First-principles data

Sr₂AlNbO₆ (Fm3̄m, cubic), Na at the Al position, 1 out of 4 by r2SCAN+rVV10 => net spin moment of the cell 2 μB, largest spin moment on one atom 0.436 μB
Ta₂O₅ (Cmmm, orthorhombic), Pd at the Ta position, 8.33% Pd doping by PBEsol+SOC => net spin moment of the cell 0.992 μB, largest spin moment on one atom 0.249 μB, largest orbital moment on one atom, in size 0.009 μB
vacancy-ordered double perovskite Rb₂ZrCl₆, neutral Zr monovacancy, simulation box of 36 atoms by r2SCAN => net spin moment of the cell 4 μB, largest spin moment on one atom 0.624 μB
orthorhombic FeSi₂, Ir at the Si position (site 2 of 2), 1 out of 16 by BEEF-vdW => net spin moment of the cell 0.999 μB, largest spin moment on one atom 0.567 μB
SnAl2O4 (Ama2), neutral Al vacancy, 42-atom cell by r2SCAN => net spin moment of the cell 1 μB, largest spin moment on one atom 0.175 μB
SbSeCl, N at the Se position in a sheet, 1 out of 10 by PBEsol (remark: doubtful) => net spin moment of the cell 0.379 μB, largest spin moment on one atom 0.031 μB
B3 AlSb, Nb at the Al position, 1 out of 16 by r2SCAN+SOC => net spin moment of the cell 2.002 μB, largest spin moment on one atom 1.416 μB, largest orbital moment on one atom, in size 0.034 μB
Cr2TiO4 (Fddd), neutral Cr-on-Ti antisite, 28-atom cell by r2SCAN => net spin moment of the cell 2 μB, largest spin moment on one atom 3.088 μB